Compound & Case & Functional & in-plane transverse strain [%] \\
\hline
GeSb$_{4}$SnTe$_{8}$ & isolated sheet, uniaxially strained in-plane by +1.6%, normal to a shortest lattice vector & GGA-PBE & -0.405 \\